When MoO2Cl2 adsorbed on a full inhibitor layer of (dimethylamino)trimethylsilane (bound by SiMe3(NMe2) → SiC5H14N* + ½ H2; 1.9 per nm²) on bare Cu(110) (1.08 nm² cell) is calculated with optB88-vdW//r²SCAN+rVV10 (remark: not checked against measurements), the E<sub>ads</sub> of the molecule (negative = bound) is -1.51 eV. When H2O adsorbed on a full inhibitor layer of benzenethiol (bound by PhSH → C6H5S* + ½ H2; 2.0 per nm²) on clean (110) facet of W (1.48 nm² cell, gas at 10 Pa) is calculated with transition-state theory on r²SCAN+rVV10 (remark: this method missed its lab check on layers' densities and losses), the base-10 logarithm of the equilibrium fractional coverage of the intact adsorbate at 250 °C, without reactions is -7.4. We ran transition-state theory on rev-vdW-DF2//r²SCAN+rVV10 on the reaction Mo(cht)(CO)2* + H2 → Mo(cht)(CO)(H2)* + CO on AlN(0001), with NH2 on three in four of the top Al atoms and NH3 on the rest, carrying the product of Mo(cht)(CO)3 → Mo(cht)(CO)2* + CO (1.00 nm² cell, gas at 10 Pa) (remark: not checked against measurements; the ligand could probably leave far faster unaided; the polar slab has an unscreened field; with estimated vibrations) and found that its log10 k<sub>fwd</sub> (k<sub>fwd</sub> in s⁻¹, adsorbed reactant) at 250 °C is -8.5. We ran transition-state theory on HSE06-D3(BJ)//r²SCAN+rVV10 on the reaction Ru(cymene)(chd·H)* + H2 → Ru(chd·H)(H2)* + cymene (with the co-reactant's H-H bond parted) on amorphous HfO<sub>2</sub> with an OH density of 6.7 nm⁻² and an adsorbed O-Ru(cymene)(chd·H)* left by O-H* + Ru(cymene)(chd) (1.19 nm² cell, gas at 10 Pa) (remark: not checked against measurements; a lower path may exist; a structure isn't fully relaxed; crowded by its periodic images; one patch of a glass that a learned potential made; the saddle may be that of another motion; with estimated vibrations) and found that its lg(r<sub>net</sub> / s⁻¹) per site, competing pathways excluded, T = 150 °C is -9.6, its lg(r<sub>net</sub> / s⁻¹) per site, competing pathways excluded, T = 250 °C is -7.0, its lg(r<sub>net</sub> / s⁻¹) per site, competing pathways excluded, T = 350 °C is -5.2 and its lg(r<sub>net</sub> / s⁻¹) per site, competing pathways excluded, T = 450 °C is -3.9. We ran r²SCAN+rVV10 on the reaction Ru(tmm)(CO)3 → Ru(tmm)(CO)2* + CO* (Ru(tmm)(CO)3 = tricarbonyl(trimethylenemethane)ruthenium) at a full inhibitor layer of benzoic acid (bound by PhCOOH → C7H5O2* + ½ H2; 5.6 per nm²) on TiN(100) (clean surface) (1.78 nm² cell) (remark: not checked against measurements; a surface atom is drawn up, over an unknown barrier; from a constrained structure, not a true saddle) and found that its transition-state energy relative to the separated reactants is 6.44 eV, its activation energy E<sub>a</sub> referenced to the adsorbed state is 6.87 eV and its transition-state destabilization by the inhibitor (positive if raised), inhibited minus uninhibited surface at their respective best sites is 7.21 eV. We ran transition-state theory on rev-vdW-DF2//r²SCAN+rVV10 on tricarbonyl(trimethylenemethane)ruthenium adsorbed on a full inhibitor layer of butanoic acid (bound by nPrCOOH → C4H7O2* + ½ H2; 6.3 per nm²) on clean (0001) facet of Ru (1.57 nm² cell, gas at 10 Pa) (remark: not checked against measurements; with estimated vibrations) and found that its base-10 logarithm of the equilibrium fractional coverage of the intact adsorbate at 250 °C, without reactions is -11.6. When H2 adsorbed on a full inhibitor layer of ethanol (bound by EtOH + OH* → C2H5O* + H2O; 3.4 per nm²) on amorphous MoO<sub>3</sub> with an OH density of 4.1 nm⁻², as a model of native Mo oxide (1.46 nm² cell) is calculated with r²SCAN+rVV10 (remark: one patch of a glass that a learned potential made), the change in the cell's dipole moment on adsorption (positive if its positive end points outward) is 0.00 e Å, the ΔZPE for adsorption is 0.08 eV and the harmonic entropy change of adsorption, ΔS<sub>ads</sub>(250 °C, 1 bar) is -92 J/(mol K). We ran r²SCAN+rVV10 on the reaction MoCl5 → MoCl4* + Cl* at a full inhibitor layer of phenylphosphonic acid (bound by PhPO3H2 + OH* → PC6H6O3* + H2O; 3.6 per nm²), less one molecule per cell, on OH-terminated amorphous Al<sub>2</sub>O<sub>3</sub> (7.2 OH nm⁻²) (1.11 nm² cell) (remark: not checked against measurements; an unconfirmed saddle; one patch of a glass that a learned potential made; the reference layer relaxed to a lower form; the slab has a lower form) and found that its transition-state energy relative to the separated reactants is 0.76 eV, its activation energy E<sub>a</sub> referenced to the adsorbed state is 1.89 eV and its transition-state destabilization by the inhibitor (positive if raised), inhibited minus uninhibited surface at their respective best sites is 2.52 eV. When the reaction [C4H9S]* + Ru(tmm)(CO)3 → [C4H9S]Ru(tmm)(CO)2* + CO (Ru(tmm)(CO)3 = tricarbonyl(trimethylenemethane)ruthenium) at a full inhibitor layer of butanethiol (bound by BuSH + OH* → C4H9S* + H2O; 5.7 per nm²), less one molecule per cell, on wurtzite CoO(0001) with 5.7 bridging OH per nm² (a model of cobalt's native oxide) (1.40 nm² cell, gas at 10 Pa) is calculated with transition-state theory on optB88-vdW//r²SCAN+rVV10 (remark: not checked against measurements; from a constrained structure, not a true saddle; this method nearly closes the oxide's gap; with estimated vibrations), the log10 k<sub>fwd</sub> (k<sub>fwd</sub> in s⁻¹, adsorbed reactant) at 250 °C is -28.4. When 3-hexyne adsorbed on clean c-TaN(100), distorted (1.54 nm² cell) is calculated with r²SCAN+rVV10 (remark: a structure isn't fully relaxed; the ideal slab's distortion is peculiar to this cell), the d(C_ads–Ta_surf), shortest is 2.06 Å, the increase in d(C-C) over its gas-phase value for the adsorbed molecule's most stretched C-C bond is 10 % and the total Bader charge of the adsorbed molecule is -0.75 e. We ran optB88-vdW//r²SCAN+rVV10 on the reaction [C2H3O2]* + Hf(NMe2)4 → NMe2* + [C2H3O2]Hf(NMe2)3* (Hf(NMe2)4 = tetrakis(dimethylamido)hafnium) at a full inhibitor layer of acetic acid (bound by AcOH → C2H3O2* + H*; 3.2 per nm²), less one molecule per cell, on clean (001) surface of C54-TiSi<sub>2</sub> (1.57 nm² cell) (remark: not checked against measurements; an unconfirmed saddle; the slab has a lower form) and found that its activation energy E<sub>a</sub> referenced to the adsorbed state is 1.86 eV. When tetrakis(dimethylamido)hafnium adsorbed on hydroxylated hexagonal La2O3(0001), with 10.0 OH per nm² (1.20 nm² cell) is calculated with transition-state theory on r²SCAN+rVV10 (remark: not checked against measurements; includes a rearrangement of the surface; the slab has a lower form; the surface has many forms, and lower ones may exist), the E<sub>a</sub>(molecular desorption, 250 °C) in the Arrhenius rate law is 1.94 eV, the base-10 logarithm of the Arrhenius A factor for non-dissociative desorption in s⁻¹ at 250 °C is 24.8, the lg(k<sub>des</sub>/s⁻¹), molecular desorption, T = 150 °C is 1.8, the lg(k<sub>des</sub>/s⁻¹), molecular desorption, T = 250 °C is 6.2, the lg(k<sub>des</sub>/s⁻¹), molecular desorption, T = 350 °C is 9.2 and the lg(k<sub>des</sub>/s⁻¹), molecular desorption, T = 450 °C is 11.3. When MoCl5 adsorbed on a full inhibitor layer of (dimethylamino)dimethyl(3,3,3-trifluoropropyl)silane (bound by SiMe2(C2H4CF3)(NMe2) + H* → SiC5H10F3* + C2H7N; 2.1 per nm²), less one molecule per cell, on OH-terminated amorphous SiO<sub>2</sub> (4.1 OH nm⁻²) (1.45 nm² cell, gas at 10 Pa) is calculated with transition-state theory on rev-vdW-DF2//r²SCAN+rVV10 (remark: not checked against measurements; one patch of a glass that a learned potential made; the slab has a lower form; with estimated vibrations), the base-10 logarithm of the equilibrium fractional coverage of the intact adsorbate at 400 °C, without reactions is -8.4. We ran HSE06-D3(BJ)//r²SCAN+rVV10 on the reaction Ru(dmbd)(CO)3 → Ru(dmbd)(CO)2* + CO (Ru(dmbd)(CO)3 = tricarbonyl(2,3-dimethylbutadiene)ruthenium) on H-terminated Si<sub>0.5</sub>Ge<sub>0.5</sub>(100)-(2×1) (one H per dimer atom) (1.22 nm² cell) (remark: r2SCAN+rVV10 missed its lab check on barriers; one random arrangement of the alloy) and found that its activation energy E<sub>a</sub> referenced to the adsorbed state is 1.66 eV and its transition-state energy relative to the separated reactants is 0.95 eV. We ran transition-state theory on rev-vdW-DF2//r²SCAN+rVV10 on HfCl4 adsorbed on a full inhibitor layer of trimethoxy(propyl)silane (bound by Si(nPr)(OMe)3 → SiC6H15O3* + ½ H2; 1.4 per nm²) on clean (0001) facet of Co (1.47 nm² cell, gas at 10 Pa) (remark: not checked against measurements; the inhibitors move aside, over an unknown barrier; with estimated vibrations) and found that its base-10 logarithm of the equilibrium fractional coverage of the intact adsorbate at 250 °C, without reactions is 0.0. When the reaction MoOF3* + H2 → MoHF3(OH)* on O-MoOF<sub>3</sub>* product of O-H* + MoOF<sub>4</sub> → O-MoOF<sub>3</sub>* + HF on hydroxylated monoclinic ZrO<sub>2</sub>(-111) with 4.5 bridging OH/nm² (1.33 nm² cell, gas at 10 Pa) is calculated with transition-state theory on ωB97M-V//r²SCAN+rVV10 (remark: not checked against measurements; includes a rearrangement of the surface; the product can fall back, so it assumes a further step that takes 1 s; with estimated vibrations), the lg(r<sub>net</sub> / s⁻¹) per site, competing pathways excluded, T = 150 °C is -14.4, the lg(r<sub>net</sub> / s⁻¹) per site, competing pathways excluded, T = 250 °C is -11.7, the lg(r<sub>net</sub> / s⁻¹) per site, competing pathways excluded, T = 350 °C is -11.6 and the lg(r<sub>net</sub> / s⁻¹) per site, competing pathways excluded, T = 450 °C is -11.6. When the reaction Ru(CO)3(dmbd·H)* + H2 → Ru(CO)2(dmbd·H)(H2)* + CO on amorphous WO3 with 4.1 OH per nm² (a model of tungsten's native oxide), carrying the product of O-H* + Ru(dmbd)(CO)3 → O-Ru(CO)3(dmbd·H)* (1.46 nm² cell) is calculated with r²SCAN+rVV10 (remark: one patch of a glass that a learned potential made), the d_Ru-H (new bond, product state) is 1.82 Å.